Computed values

Cl₃NY₂ in C2/m; DFT (PBE); magnetic moment 0.00 μB per atom